First-principles data

clean Ru(0001) versus hydroxylated monoclinic ZrO2(-111) with bridging OH at 4.5 per nm², initial uptake of tricarbonyl(trimethylenemethane)ruthenium after the inhibitor bis(dimethylamino)dimethylsilane (100 Pa; a full layer wherever it stays), precursor partial pressure 10 Pa | transition-state theory on rev-vdW-DF2//r²SCAN+rVV10 (no better than guessing on published processes) (remark: this method missed its lab check on sticking probabilities; first steps on ideal surfaces, not a film's selectivity; this approach missed its lab check on selectivity; uptake on Ru(0001) may be too high; uptake on ZrO2 may be too low) | orders of magnitude by which uptake on Ru(0001) is faster than on ZrO2 at 150 °C 43.6